Calculated properties

Within HSE06 ΔSCF on r2SCAN+rVV10 geometries, a Hf atom (bonded to 3 N and 5 C, and to 2 O of the surface) of intact adsorbed HfCp(NMe2)3 on pristine (-111) facet of m-HfO₂ (coverage 0.76 per nm²) (remark: not checked against measurements; less sure for a transition metal in a compound) is found to have a Hf 4f7/2 CLS (reference: Hf coordinated to 3 N and 5 C in a free CpHf(NMe2)3 molecule) of 0.73 eV.